When Bi$_{2}$Pb$_{4}$S$_{7}$ (#63) is calculated with r²SCAN+rVV10, the net moment is 0.00 μB per atom.
When Ti$_{2}$MgN$_{3}$ (#62) is calculated with r²SCAN, the energy of formation is -1.69 eV per atom.